Simulation summary

We ran MACE-MPA-0 (machine-learned potential) on Pt₉CdIn₂ [P3̄m1, #164] and found that its volume is 16.6 Å³ per atom.